LiBeAs (P63mc) | PET-OMAD-S (machine-learned potential) | ΔHf -0.47 eV/atom
orthorhombic CoIrGe₂ (Pmn2₁) | PBEsol | ΔHf -0.29 eV/atom